First-principles data

Formula; Space group; Theory; Remark; Magnetic moment per atom [μ_B/atom]
Ni3GeO6; R3; r²SCAN+U; -; 0.40
CaTc2Ge2; I4/mmm; DFT-r2SCAN; -; 0.00
Ba2HgF6; P2_1/c; DFT-r2SCAN; -; 0.00
ZnAl2GeSb4; P222_1; r²SCAN+rVV10; -; 0.00
Ca2AsS; R-3m; DFT-r2SCAN; -; 0.00
ZnSc15N16; Im-3m; DFT-r2SCAN; -; 0.00
Tl2AgICl2; Cmmm; DFT-r2SCAN; -; 0.00
Nb2AlB6; P6/mmm; DFT-r2SCAN; -; 0.00
K3VO4; Pnma; r²SCAN+rVV10; -; 0.00
SbP; Cmc2_1; r²SCAN+D4; -; 0.00
Li2Ba3ZrSi2O8(SO4)2; P-3; DFT-r2SCAN; -; 0.00
K3BSe3; P6_3/m; DFT-HSE06; -; 0.00
orthorhombic ZnSiN2; -; DFT-r2SCAN; -; 0.00
Ta3N2; P63/mmc; r²SCAN+rVV10; -; 0.00
CuBSeS; I2_12_12_1; DFT-r2SCAN; -; 0.00
ScC; I-42d; DFT-r2SCAN; -; 0.00
PbSnTeSe; R3m; HSE06+D3; -; 0.00
Ca4In2O; I4_1/amd; DFT-r2SCAN; -; 0.00
NiWB2O7; P1; r²SCAN+U; the magnetic order is undecided; 0.18
ZnBe3Se4; P-43m; DFT-r2SCAN; -; 0.00
Ti3O5; C2/m; r²SCAN+U; -; 0.00
rhombohedral NaNbO3; R3c; r²SCANh; -; 0.00
Bi12GeO20; I-4; DFT-HSE06; -; 0.00
MnFeSi4; Cmce; DFT-r2SCAN; -; 0.00